Computed values

r2SCAN predicts that TiSi2O6 in C2/c has a net spin moment of 0.00 μ_B/atom.
r2SCAN gives orthorhombic Hf₃Y₂ in No. 63 a net spin moment of 0.00 μ_B/atom.
r2SCAN+rVV10 gives monoclinic Se₃S in No. 5 a net spin moment of 0.00 μ_B/atom.
r2SCAN predicts that monoclinic PrClF₂ in No. 11 (remark: 4f moments left out) has a net spin moment of 0.00 μ_B/atom.
r2SCAN gives triclinic Al₃Ga₃Cu₂TeS₉ in No. 1 a net spin moment of 0.00 μ_B/atom.
HSE06 gives hexagonal Ga₁₂CaO₁₉ in No. 186 a net spin moment of 0.00 μ_B/atom.
HSE06 gives tetragonal In₂Cs₂SiSe₆ in No. 140 a net spin moment of 0.00 μ_B/atom.
r2SCAN gives rhombohedral Zr₂CuN₃ in No. 166 a net spin moment of 0.00 μ_B/atom.
r2SCAN predicts that monoclinic Sm₂O₃ (samarium oxide) in No. 12 (remark: 4f moments left out) has a net spin moment of 0.00 μ_B/atom.
r2SCAN+rVV10 predicts that monoclinic Mg₉Zn₂O₁₁HF in No. 10 has a net spin moment of 0.00 μ_B/atom.
r2SCAN+U predicts that fresnoite-type V₃Rb₂O₈ (remark: the magnetic order is undecided) has a net spin moment of 0.08 μ_B/atom.
r2SCAN+rVV10 gives rock-salt lanthanum arsenide a net spin moment of 0.00 μ_B/atom.
r2SCAN+D4 predicts that P15S2 in Pc has a net spin moment of 0.00 μ_B/atom.
r2SCAN gives hexagonal Cu₄LaSr in No. 191 a net spin moment of 0.00 μ_B/atom.
r2SCAN+rVV10 gives RuPdAs6 in Pn-3 a net spin moment of 0.00 μ_B/atom.
r2SCAN gives hexagonal GaCa₃N₃ in No. 176 a net spin moment of 0.00 μ_B/atom.
r2SCAN predicts that rhombohedral Au₂Nb₂TaC₂ in No. 166 has a net spin moment of 0.00 μ_B/atom.
r2SCANh gives tetragonal Cu₂SrGeSe₄ in No. 121 a net spin moment of 0.00 μ_B/atom.
r2SCAN gives La3Si6N11 in P4bm a net spin moment of 0.00 μ_B/atom.
r2SCAN predicts that cubic BiAs₃O₆ in No. 212 has a net spin moment of 0.00 μ_B/atom.
r2SCAN gives cubic Rh₃Th₃Sb₄ in No. 220 a net spin moment of 0.00 μ_B/atom.
r2SCAN predicts that tetragonal TaCa₂SbO₇ in No. 115 has a net spin moment of 0.00 μ_B/atom.
r2SCAN+U predicts that α-Ti₃Na₂Cl₈ (remark: the magnetic order is undecided) has a net spin moment of 0.15 μ_B/atom.
r2SCAN gives orthorhombic Mn₄W₂Si₅ in No. 72 a net spin moment of 0.00 μ_B/atom.
r2SCAN+rVV10 predicts that rhombohedral Nb₄Tl₅Se₈ in No. 160 has a net spin moment of 0.00 μ_B/atom.
r2SCAN predicts that Hf2Ti2C3H in C2/m has a net spin moment of 0.00 μ_B/atom.
r2SCAN+rVV10 gives orthorhombic In₅Mg₄ in No. 65 a net spin moment of 0.00 μ_B/atom.
r2SCAN gives BaSc35As25S10 in Pmm2 a net spin moment of 0.00 μ_B/atom.
r2SCAN+rVV10 predicts that orthorhombic HgWO₄ (mercury tungstate) in No. 60 has a net spin moment of 0.00 μ_B/atom.
r2SCANh gives triclinic W₃PoTe₁₂O₄₈ in No. 1 a net spin moment of 0.00 μ_B/atom.
r2SCAN predicts that orthorhombic AlTiRu₂ in No. 51 has a net spin moment of 0.00 μ_B/atom.
HSE06 gives monoclinic LaSiBO₅ in No. 14 a net spin moment of 0.00 μ_B/atom.